Simulation summary

LaCu4Pd (F-43m) by DFT (PBEsol) => atomic volume 15.0 A^3/atom
Hf2SnSSe5 (Cm), +2% uniaxial strain along [010] by r2SCAN+rVV10 => calculated minimum direct energy gap 0.667 eV
BiSeBr (P6₃mc), +1.5% biaxial strain in the (0001) plane by r2SCAN+D3(BJ) => atomic volume 32.2 A^3/atom
RbHS (P2₁/m), +1.5% biaxial strain in the (010) plane by r2SCAN meta-GGA => wavenumber of the lowest-lying optical phonon at the Brillouin zone centre (negative if imaginary) 36.01 cm-1, average high-frequency dielectric constant 2.623, n_∞ (orientational average) 1.620